DFT results

According to harmonic transition-state theory on r2SCAN+rVV10//rev-vdW-DF2, the reaction SiH4* + F* → SiH3* + HF* on Ru(0001) precovered with 11.8 F per nm² (in-plane cell area 1.02 nm²) (remark: the same calculation in rev-vdW-DF2 missed its lab check on clean surfaces' barriers; the barrier may be too high, as the path starts above the reactants' lowest state; only an estimate, as no saddle converged) has a log10 of the forward rate constant in site⁻¹ s⁻¹ at 200 °C and unit coverages of -2.3, a log10 of the forward rate constant in site⁻¹ s⁻¹ at 300 °C and unit coverages of 0.4 and a log10 of the forward rate constant in site⁻¹ s⁻¹ at 400 °C and unit coverages of 2.3.
According to a collision-limit estimate on ωB97M(2)//PBE0-D3(BJ), the gas-phase reaction Ru(PF3)4 → Ru(PF3)3 + PF3 (remark: not checked against measurements; a ground state's spin is unsure) has a log10 of the upper-bound first-order rate constant (s⁻¹) in the high-pressure limit at 200 °C of -1.3 and a log10 of the upper-bound first-order rate constant (s⁻¹) in the high-pressure limit at 300 °C of 2.3.